Computed values

According to r²SCAN+rVV10, Ba₂LaMnSe₅ (space group Cmc2₁) (absolute temperature 300 K) has a frequency below which heat is carried in 100 nm grains (50%) of 39 cm-1 and a frequency below which heat is carried in 100 nm grains (90%) of 84 cm-1.

According to HSE06+SOC, electrons in Ga4SnSb2Se (space group I-42m) has a Seebeck coefficient at 300 K (doping 1e+18 per cm³) of -241 μV/K, a Seebeck coefficient at 300 K (doping 1e+19 per cm³) of -129 μV/K and a Seebeck coefficient at 300 K (doping 1e+20 per cm³) of -47 μV/K.